Simulation summary

W (tungsten) (Pm-3n, #223), interstitial F (F_{i}) diffusion, at the highest-energy saddle point for 3D diffusion, F coordinated by 5 W
functional: DFT (r2SCAN)
nearest F–W separation: 2.01 angstrom
F offset from the nearest ideal W position: 1.63 angstrom
fluorine hopping distance: 1.36 angstrom